First-principles data

Within r²SCAN, double perovskite NbLuCa2O6 is found to have a highest phonon frequency of 777 cm-1, a mean phonon frequency of 322 cm-1, a Debye temperature of the mean phonon frequency of 618 K, a widest phonon gap of 124 cm-1, a zero point energy of 59.9 meV/atom and an isochoric specific heat at 298 K of 0.450 J/(g K).
Within r²SCAN, MgSn2O3 (Pnma) is found to have an electron Frohlich coupling of 1.01, an electron polaron binding of 53 meV, an electron polaron mass of 0.46 m_e, a hole Frohlich coupling of 1.52, a hole polaron binding of 81 meV and a mean longitudinal polar phonon of 51 meV.
Within r²SCAN, AlMg2CuSe4 (No. 121) is found to have a mean phonon frequency (Cu) of 102 cm-1, a mean phonon frequency (Mg) of 254 cm-1, a mean phonon frequency (Al) of 309 cm-1 and a mean phonon frequency (Se) of 147 cm-1.
Electron carriers in Ge3Te2Se (No. 12) was studied in r²SCAN + spin-orbit coupling (remark: The undoped crystal's own electrons and holes change the coefficient by 10 μV/K or more up to 10¹⁸ per cm³ at 300 K, up to 10¹⁹ at 600 K and up to 10²⁰ at 900 K, and the second set's often at heavier doping and lower temperature too. Those values, of which some even have their sign reversed, hang on the gap, and on giving electrons and holes the same relaxation time. r2SCAN usually makes a gap too narrow. HSE06 gives these bands a gap of 0.31 eV), where its Seebeck coefficient at 900 K (doping 1e+18 per cm³) equals 49 μV/K, its Seebeck coefficient at 900 K (doping 1e+19 per cm³) equals -1 μV/K, its Seebeck coefficient at 900 K (doping 1e+20 per cm³) equals -239 μV/K and its Seebeck coefficient at 900 K (doping 1e+21 per cm³) equals -154 μV/K.
Within r²SCAN+U, FeGa2P3O12 (No. 5) is found to have an isochoric specific heat at 298 K of 0.600 J/(g K).
PdSe (P42/mbc) was studied in r²SCAN, where its mean longitudinal polar phonon equals 15 meV.
Within r²SCAN, BeCdSe2 (No. 26) (evaluated at temperature T = 300 K) is found to have a lattice thermal conductivity within one 100 nm grain (a) of 5.6 W/(m K), a lattice thermal conductivity within one 100 nm grain (b) of 3.0 W/(m K) and a lattice thermal conductivity within one 100 nm grain (c) of 2.9 W/(m K).
Electron carriers in CuGe2P3 (No. 9) was studied in r²SCAN + spin-orbit coupling (remark: The undoped crystal's own electrons and holes change the coefficient by 10 μV/K or more up to 10¹⁸ per cm³ at 300 K, up to 10¹⁹ at 600 K and up to 10²⁰ at 900 K, and the second set's often at heavier doping and lower temperature too. Those values hang on the gap, and on giving electrons and holes the same relaxation time. r2SCAN usually makes a gap too narrow. HSE06 gives these bands a gap of 0.64 eV), where its Seebeck coefficient at 300 K (doping 1e+18 per cm³) equals -318 μV/K, its Seebeck coefficient at 300 K (doping 1e+19 per cm³) equals -166 μV/K, its Seebeck coefficient at 300 K (doping 1e+20 per cm³) equals -59 μV/K and its Seebeck coefficient at 300 K (doping 1e+21 per cm³) equals -41 μV/K.
Within PBEsol + spin-orbit coupling, L12 ScIr3 (Pm-3m) is found to have a highest phonon energy of 33 meV.
Mg2VO3 (P-3m1) was studied in r²SCAN+U, where its energy above hull equals 0.0 meV/atom and its density equals 4.28 g/cm³.
Within r²SCAN, PbB5O7F3 (No. 36) is found to have a largest Pockels coefficient of 2.46 pm/V, a largest n3r of 11.4 pm/V and a largest n3r over the permittivity along the field of 1.33 pm/V.
Within r²SCAN + spin-orbit coupling, holes in Na3AlAs2 (Ibam) is found to have a Seebeck coefficient at 300 K (doping 1e+18 per cm³) of 674 μV/K, a Seebeck coefficient at 300 K (doping 1e+19 per cm³) of 476 μV/K, a Seebeck coefficient at 300 K (doping 1e+20 per cm³) of 280 μV/K and a Seebeck coefficient at 300 K (doping 1e+21 per cm³) of 101 μV/K.